## Sn2IrOsNb2 in R3m, rhombohedral
DFT-r2SCAN results
volume: 20.0 Å^3/atom